Calculated properties

compound  system  functional  remark  standard Gibbs energy change at 25 °C [kJ mol⁻¹]
aqueous conversion of [Cu(C10H13N2O8)(H2O)]²⁻ (distorted tetrahedral, singlet, ligand bound by 1 amine N and 2 carboxyl O, protonated at amine N) to [Cu(C10H13N2O8)]²⁻ (tetrahedral, singlet, ligand bound by 1 amine N and 3 carboxyl O, protonated at amine N)  balanced by liquid water; ligand, in any protonation state: ethylenediaminetetraacetate  PBE0-D3(BJ)/SMD//B3LYP-D4 with no outer waters  not checked against measurements  -1.5
aqueous conversion of [Zr(C4H4O6)(OH)(H2O)4]⁺ (distorted pentagonal bipyramidal, singlet, ligand bound by 1 alcohol O and 1 carboxyl O, protonated at alcohol O and carboxyl O) to [Zr(C4H4O6)(OH)(H2O)3]⁺ (capped trigonal prismatic, singlet, ligand bound by 1 alcohol OH and 2 carboxyl O, protonated at alcohol O and coordinated alcohol O)  balanced by liquid water; ligand, in any protonation state: L-tartrate  r²SCAN-D4/SMD//B3LYP-D4 with no outer waters  not checked against measurements  12.2
aqueous conversion of [Ce(H3SiO4)(OH)(H2O)6]²⁺ (square antiprismatic, singlet, ligand bound by 1 O, protonated at O ×3) to [Ce(H3SiO4)(OH)(H2O)4]²⁺ (octahedral, singlet, ligand bound by 1 O, protonated at O ×3)  balanced by liquid water; ligand, in any protonation state: silicate  r²SCAN-D4/SMD//B3LYP-D4 with no outer waters  not checked against measurements  17.2
aqueous conversion of [Zr(HPO4)2(OH)(H2O)2]⁻ (pentagonal bipyramidal, singlet, ligand bound by 4 phosphoryl O, protonated at phosphoryl O ×2) to [Zr(HPO4)2(OH)(H2O)3]⁻ (pentagonal bipyramidal, singlet, ligand bound by 3 phosphoryl O, protonated at phosphoryl O ×2)  balanced by liquid water; ligand, in any protonation state: phosphate  ωB97M-V/SMD//B3LYP-D4 with 12 explicit outer waters and a learned potential's vibrations  not checked against measurements; unsure by about 10 kJ/mol  14.0
aqueous conversion of [Te(H2PO4)(OH)3] (seesaw, singlet, ligand bound by 1 phosphoryl O, protonated at phosphoryl O ×2) to [Te(H2PO4)(OH)3(H2O)2] (octahedral, singlet, ligand bound by 1 phosphoryl O, protonated at phosphoryl O ×2)  balanced by liquid water; ligand, in any protonation state: phosphate  ωB97M-V/SMD//B3LYP-D4 with no outer waters  not checked against measurements  18.2